{"compound": "rhombohedral PbTl3Cs3Cl8", "space_group": "R-3m", "method": "r2SCAN+rVV10", "VBM-referenced center of mass of the occupied Pb 6s partial DOS [eV]": -5.69, "number of 6p electrons per lead atom in filled states": 1.3, "number of 3p electrons per chlorine atom in filled states": 5.6, "VBM-referenced center of mass of the occupied Cl 3p partial DOS [eV]": -1.43}
{"compound": "orthorhombic ordered InSe0.75S0.25", "space_group": "Pmn2_1", "method": "r2SCAN+rVV10", "VBM-referenced center of mass of the occupied S 3p partial DOS [eV]": -3.15}
{"compound": "rhombohedral KFeC6O3N3", "space_group": "R-3", "method": "r2SCAN+rVV10 shifted to the HSE06 gap", "static index of refraction (electronic only)": 1.65, "ion-clamped dielectric constant": 2.73, "index of refraction n for 589 nm light": 1.68, "Δn (long-wavelength limit)": 0.038, "Δn(589 nm)": 0.042, "Abbe number V_d": 35}
{"compound": "tetragonal AuPd2La2", "space_group": "P4/mbm", "method": "r2SCAN meta-GGA", "number of 5d electrons per gold atom in filled states": 9.7, "DOS-weighted average of E − E_F over occupied Au 5d states [eV]": -4.36}
{"compound": "orthorhombic PtPd2RhV2", "space_group": "Pmc2_1", "method": "r2SCAN meta-GGA", "⟨q_Bader⟩(V) [e]": 1.22, "⟨q_Bader⟩(Rh) [e]": -0.46, "⟨q_Bader⟩(Pd) [e]": -0.52, "⟨q_Bader⟩(Pt) [e]": -0.94}
{"compound": "monophosphate tungsten bronze W5O19P2", "space_group": "P2_1/c", "method": "r2SCAN+U", "computed VBM-to-CBM gap of the insulating spin channel [eV]": 2.59}
{"compound": "tetragonal Co2MnMg", "space_group": "P4/mmm", "method": "r2SCAN meta-GGA", "Mg-site V_zz [×10²¹ V/m²]": 0.28, "η of the EFG at Mg": 0.91, "magnitude of C_Q(Mg) [MHz]": 1.36, "highest pure quadrupole resonance frequency of magnesium [MHz]": 0.366, "Mn-site V_zz [×10²¹ V/m²]": 1.96, "η of the EFG at Mn": 0.65}
{"compound": "monoclinic V2MgO4", "space_group": "C2/c", "method": "HSE06 hybrid DFT", "computed band gap [eV]": 2.63}
{"compound": "tetragonal ordered Hf0.5Ti0.5In0.5Al0.5", "space_group": "P4mm", "method": "r2SCAN meta-GGA", "total DOS at the Fermi energy calculated with SOC [per eV per atom]": 0.71}
{"compound": "tetragonal In2Ag2La", "space_group": "I4/mmm", "method": "r2SCAN meta-GGA", "In-site V_zz [×10²¹ V/m²]": 4.92, "η of the EFG at In": 0.00, "magnitude of C_Q(In) [MHz]": 91.8, "highest pure quadrupole resonance frequency of indium [MHz]": 15.3}
{"compound": "orthorhombic BiRh3Te", "space_group": "Pmc2_1", "method": "r2SCAN meta-GGA", "closest Rh–Te contact distance [angstrom]": 2.51, "closest Rh–Bi contact distance [angstrom]": 2.60}
{"compound": "monoclinic AuY2Ge", "space_group": "P2_1/m", "method": "r2SCAN meta-GGA", "ρλ along the worst axis [×10⁻¹⁶ Ω m²]": 42.6}
{"compound": "K3NaSe4", "space_group": "Immm", "method": "r2SCAN+rVV10", "average QTAIM atomic volume of K [Å^3]": 22.9, "average QTAIM atomic volume of Na [Å^3]": 11.0, "average QTAIM atomic volume of Se [Å^3]": 42.6}
{"compound": "Tutton salt (NH4)2Ni(SO4)2·6H2O", "method": "r2SCAN+U+rVV10", "effective mass of holes in a direction inclined at 19° to [10−1] [mₑ]": 6.7, "effective mass of holes in a direction inclined at 3° to [101] [mₑ]": 13}
{"compound": "(B2H4Br2)(H2)", "space_group": "P-1", "method": "r2SCAN+SOC", "valence-band spin splitting [meV]": 0.00, "coefficient α of the SOC-induced valence-band spin splitting [eV Å]": 0.00, "spin-orbit-induced spin splitting in the conduction band [meV]": 0.00, "conduction band spin splitting parameter α_c [eV Å]": 0.00}
{"compound": "Zn2InGa4", "space_group": "Immm", "method": "r2SCAN meta-GGA", "electronic density of states at the Fermi level N(E_F) [per eV per atom]": 0.37}